- CH2CH2OH adsorbed on Ir(111) precovered with 7.8 Cl per nm², 1.03 nm² cell: optB88-vdW//rev-vdW-DF2 (remark: the same calculation in rev-vdW-DF2 missed its lab check on clean surfaces; the layer rearranges into a higher form than its reference, and a lower one may exist; the search may have missed a lower arrangement of the layer) formation energy E_f with respect to gaseous CH4, H2O and H2 1.97 eV, ΔΔE_ads vs. clean surface (positive = weaker binding) 0.84 eV